At the r2SCAN+D3(BJ) level, MgCd2Cl6 (C2/m) shows a lattice constant a of 15.96 Å, a lattice constant b of 3.760 Å, a lattice constant c of 7.318 Å, a density of 3.549 g/cm³, a mean distance to the nearest neighbour of 2.565 Å and a β of the conventional cell of 100.2 °.
According to GGA-PBEsol, TiSi3C4 (Pmm2) (-0.5% biaxial strain in the (001) plane) (remark: without LO-TO splitting) has a highest zone-center phonon frequency of 827 cm⁻¹.